crystal  system  functional  remark  result
Ti(N(CH3)2)2Cl2 adsorbed on Si-terminated C54-TiSi2(111) precovered with 5.1 I per nm²  periodic surface cell of 1.36 square nanometres  optB88-vdW//rev-vdW-DF2  the same calculation in rev-vdW-DF2 missed its lab check on clean surfaces  E_ads (negative if bound) -0.85 eV
MoCp2Cl2 adsorbed on Mo(110) precovered with 14.3 Zn per nm²  periodic surface cell of 1.75 square nanometres  RPBE//rev-vdW-DF2  the same calculation in rev-vdW-DF2 missed its lab check on clean surfaces  E_ads (negative if bound) -0.02 eV
AlMe2(OiPr) adsorbed on bare θ-TaN(0001), ending in Ta  coverage 1.12 per nm², intact  vdW-DF2  the same calculation in r2SCAN+rVV10 missed its lab check; counts from the monomer, though the vapour can be largely dimers; the surface is metastable, as it has a lower form; at best metastable, as a reacted form is lower in r2SCAN+rVV10  adsorption energy E_ads (negative = exothermic) -2.10 eV
NO* on Cl-precovered Ru(0001), 5.9 Cl nm⁻²  periodic surface cell of 1.02 square nanometres  r2SCAN+rVV10//rev-vdW-DF2  the same calculation in rev-vdW-DF2 missed its lab check on clean surfaces  E_ads (negative if bound) -2.62 eV; adsorption energy difference from the bare surface (positive if weaker) 0.28 eV
CoCp2 adsorbed on bare MgO(100)  not dissociated, surface concentration 0.71E14 cm-2  r2SCAN+rVV10  not checked against measurements  adsorption energy E_ads (negative = exothermic) -0.57 eV
CH₃ on the Si-terminated RhSi(011) surface (MnP type, axes b < a < c) with a precoverage of 8.8 Cl per nm²  periodic surface cell of 1.58 square nanometres  RPBE//rev-vdW-DF2  the same calculation in rev-vdW-DF2 missed its lab check on clean surfaces  E_ads (negative if bound) -1.08 eV; adsorption energy difference from the bare surface (positive if weaker) 1.17 eV
CH₃NCH₂* on Co/Si-terminated CoSi₂(110)  -  r2SCAN+rVV10//rev-vdW-DF2  the same calculation in rev-vdW-DF2 missed its lab check  E_ads (negative if bound) -2.09 eV; formation energy taking CH₄(g), NH₃(g) and H₂(g) as reference states 1.40 eV
O₃ on fluorinated α-Al₂O₃(1-102) with 8.2 nm⁻² terminal F and 8.2 nm⁻² bridging F  not dissociated, surface concentration 0.82E14 cm-2  HSE06-D3//r2SCAN+rVV10  not checked against measurements; the surface is metastable, as it has a lower form; a bond of the surface opens  adsorption energy E_ads (negative = exothermic) -0.72 eV
IrCl3 adsorbed on Si-terminated IrSi(011) (axes b < a < c) precovered with 7.6 CH3 per nm²  periodic surface cell of 1.57 square nanometres  rev-vdW-DF2  this method missed its lab check on clean surfaces; the layer rearranges into a higher form than its reference, and a lower one may exist; it may split as it lands  E_ads (negative if bound) -2.45 eV
CF/anatase-TiO₂(101), clean surface  not dissociated, surface concentration 0.86E14 cm-2  rev-vdW-DF2//r2SCAN+rVV10  not checked against measurements; a self-trapped state could be lower; the gap nearly closes, so it's sensitive to the cell and method; at best metastable, as a reacted form is lower in r2SCAN+rVV10; a bond of the surface opens  adsorption energy E_ads (negative = exothermic) -3.12 eV
W(CH3)6 adsorbed on Si-terminated tetragonal WSi2(112) precovered with 4.8 I per nm²  1.24 nm² cell  rev-vdW-DF2  this method missed its lab check on clean surfaces  E_ads (negative if bound) -0.37 eV; adsorption energy difference from the bare surface (positive if weaker) 0.22 eV
MeOH adsorbed on AlN(10-10), with one NH2 on each top Al and one H on each top N  not dissociated, surface concentration 1.08E14 cm-2  HSE06-D3//r2SCAN+rVV10  not checked against measurements  adsorption energy E_ads (negative = exothermic) -0.56 eV
EtSH adsorbed on GaN(10-10), with one NH2 on each top Ga and one H on each top N  not dissociated, surface concentration 1.01E14 cm-2  ωB97M-V//r2SCAN+rVV10  not checked against measurements  adsorption energy E_ads (negative = exothermic) -0.48 eV
MoCl₅ adsorbed on the Cl-precovered (6.5 nm⁻²), Si-terminated (112) surface of tetragonal MoSi₂  periodic surface cell of 1.24 square nanometres  rev-vdW-DF2  this method missed its lab check on clean surfaces; the surface itself rearranges; the layer rearranges into a higher form than its reference, and a lower one may exist; an adsorbed state may be short-lived; may include a further rebuilding of the surface  E_ads (negative if bound) -1.19 eV
H₂* on Al/Ir-terminated IrAl(110) precovered with 11.7 H*/nm²  periodic surface cell of 1.02 square nanometres  RPBE//rev-vdW-DF2  the same calculation in rev-vdW-DF2 missed its lab check on clean surfaces  E_ads (negative if bound) 0.01 eV
TiCl₄ on Al₃Ti(110) with Al termination and an Cl precoverage of 10.0 per nm²  periodic surface cell of 1.4 square nanometres  RPBE//rev-vdW-DF2  the same calculation in rev-vdW-DF2 missed its lab check on clean surfaces; the surface itself rearranges; an adsorbed state may be short-lived; the layer has a lower arrangement that the search missed; may include a further rebuilding of the surface  E_ads (negative if bound) 0.23 eV
O₃ on Cl-functionalized α-cristobalite SiO₂(101) (4.9 Cl per nm²)  not dissociated, surface concentration 0.61E14 cm-2  HSE06-D3//r2SCAN+rVV10  not checked against measurements; at best metastable, as a reacted form is lower in r2SCAN+rVV10  adsorption energy E_ads (negative = exothermic) -0.16 eV
RhCl(PF₃)₂* on B-precovered Rh(211), 11.2 B nm⁻²  periodic surface cell of 1.78 square nanometres  r2SCAN+rVV10//rev-vdW-DF2  the same calculation in rev-vdW-DF2 missed its lab check on clean surfaces; the surface itself rearranges; a bond is so stretched that an adsorbate may be little more than its pieces; it may split as it lands; the slab's lower magnetic state isn't used  E_ads (negative if bound) -4.59 eV
Al(CH3)3 adsorbed on Al-terminated γ-TiAl(110) precovered with 4.4 N(CH3)2 per nm²  periodic surface cell of 1.37 square nanometres  r2SCAN+rVV10//rev-vdW-DF2  the same calculation in rev-vdW-DF2 missed its lab check on clean surfaces; an adsorbed state may be short-lived; it may split as it lands; the slab's lower magnetic state isn't used  E_ads (negative if bound) -0.50 eV
SiMe3(NMe2) adsorbed on bare Si(111), with adatoms and rest atoms (2×2)  coverage 0.65 per nm², intact  r2SCAN+rVV10  this method missed its lab check  adsorption energy E_ads (negative = exothermic) -1.55 eV
Al(MeCp)Cl2 adsorbed on Al-terminated D023-ZrAl3(110)  -  optB88-vdW//rev-vdW-DF2  the same calculation in rev-vdW-DF2 missed its lab check  E_ads (negative if bound) -2.39 eV; formation energy w.r.t. Al(s) + CH₄(g) + HCl(g) + H₂(g) 1.48 eV
hexafluorobutadiene adsorbed on hydroxylated β-Ga2O3(010), with 5.8 terminal OH and 5.8 bridging OH per nm²  not dissociated, surface concentration 0.73E14 cm-2  rev-vdW-DF2//r2SCAN+rVV10  not checked against measurements  adsorption energy E_ads (negative = exothermic) -0.46 eV
Cl₂/Si₀.₅Ge₀.₅(100) with OH bonded to the dimer Si and H bonded to the dimer Ge, alternating from side to side along the row  not dissociated, surface concentration 0.82E14 cm-2  RPBE-D3//r2SCAN+rVV10  not checked against measurements; one random arrangement of the alloy; at best metastable, as a reacted form is lower in r2SCAN+rVV10  adsorption energy E_ads (negative = exothermic) -0.35 eV
SiH2(NHtBu)2 adsorbed on bare bixbyite Y2O3(111)  not dissociated, surface concentration 0.52E14 cm-2  r2SCAN+rVV10  not checked against measurements  adsorption energy E_ads (negative = exothermic) -2.31 eV